Calculated properties

At the DFT (r2SCAN) level, VNbSe$_4$ (space group P2$_1$/c) (spins ferromagnetic) shows a net magnetization of 0.3 Bohr magnetons per atom.

According to DFT (LDA), Hf2CrN3 (space group C2/m) (C2/m order) has a net magnetization of 0.2 Bohr magnetons per atom.

According to DFT-PBE, Fe4O3F5 (space group Amm2) (-0.75% uniaxial strain along [010]) has a net magnetization of 0.0 Bohr magnetons per atom.

According to DFT (LDA), GeMo$_2$SnTe$_6$ (space group R3) (-1% biaxial strain in the (0001) plane) has a net magnetization of 0.0 Bohr magnetons per atom.

At the DFT-PBE level, IrCoNiAl (space group F$\bar{4}$3m) shows a net magnetization of 0.5 Bohr magnetons per atom.

According to r²SCAN+rVV10, CrGe$_2$S$_3$ (space group Immm) (+2.4% uniaxial strain along [001]) has a net magnetization of 0.7 Bohr magnetons per atom.

At the WC level, Mn$_2$SiTeO$_7$ (space group Cm) (-2.4% biaxial strain in the (001) plane, other dimensions held) shows a net magnetization of 0.7 Bohr magnetons per atom.

According to DFT-PBEsol, MoFe2Al (space group Fm-3m) (remark: not the ground state) has a net magnetization of 0.2 Bohr magnetons per atom.

According to DFT-PBE, copper tungstate (space group P$\bar{1}$) (+1.5% biaxial strain in the (010) plane) has a net magnetization of 0.2 Bohr magnetons per atom.

At the hybrid DFT (HSE06) level, a 2D form of Fe$_2$AsI (-0.5% uniaxial strain in its plane, at right angles to a shortest lattice vector) shows a net magnetization of 1.6 Bohr magnetons per atom.

According to DFT-PBEsol, C1b MnPtSb has a net magnetization of 1.3 Bohr magnetons per atom. Measurements on MnPtSb (F-43m) find a saturation moment per atom of 1.38 μB (C1b).

According to r²SCAN+rVV10, half-Heusler PdMnSb (space group F$\bar{4}$3m) has a net magnetization of 1.4 Bohr magnetons per atom. When it is measured, the saturation moment per atom is 1.32 μB (C1b).

At the r²SCAN+rVV10 level, VCr$_2$AlO$_6$ (space group R3) (-1% biaxial strain in the (0001) plane) (remark: not the ground state) shows a net magnetization of 0.8 Bohr magnetons per atom.

According to r²SCAN+rVV10, La$_2$MnSnO$_6$ (space group Fm$\bar{3}$m) (at 10 GPa) has a net magnetization of 0.5 Bohr magnetons per atom.

According to DFT-PBE, CoMo (space group Pm$\bar{3}$m) has a net magnetization of 1.1 Bohr magnetons per atom.

According to WC, Fe6CoPtNi2 (space group P4mm) has a net magnetization of 1.9 Bohr magnetons per atom.

At the DFT (r2SCAN) level, RbCr$_3$NbO$_9$ (space group Pmn2$_1$) shows a net magnetization of 0.4 Bohr magnetons per atom.

At the PBE+U level, Gd$_2$CuGe$_2$O$_8$ (space group Cm) shows a net magnetization of 0.0 Bohr magnetons per atom.

At the PBE+U level, NaMnNbO$_4$ (space group P4$_3$22) shows a net magnetization of 0.0 Bohr magnetons per atom.

At the DFT-PBEsol level, CoCu$_3$ (space group Cmmm) (+3% biaxial strain in the (001) plane) shows a net magnetization of 0.3 Bohr magnetons per atom.

At the DFT-PBEsol level, a 2D form of CoCrS$_2$Br$_2$ (-1.6% biaxial strain in its plane) shows a net magnetization of 0.5 Bohr magnetons per atom.

According to rev-vdW-DF2, MoVP$_2$I$_2$ (space group P$\bar{6}$m2) (remark: doubtful) has a net magnetization of 0.4 Bohr magnetons per atom.

According to DFT-PBE, MgCoO$_2$ (space group Pmn2$_1$) has a net magnetization of 0.8 Bohr magnetons per atom.

According to DFT (r2SCAN), Ca$_2$CeWS$_6$ (space group P4/mmm) (remark: doubtful) has a net magnetization of 0.2 Bohr magnetons per atom.